Computed values

Compound; Symmetry; Functional; Remark; Energy of mixing from Zr2PtPdGa2 and Zr2PtPdAl2 in the P-6m2 structure [meV/atom]
AlGaPdPtZr2; Amm2, no. 38; r²SCAN+SOC; doubtful: it includes the strain energy of another functional's geometry; 10.65
Al3GaPd2Pt2Zr4; Imm2, no. 44; hybrid DFT (HSE06); doubtful: it includes the strain energy of another functional's geometry; 1.871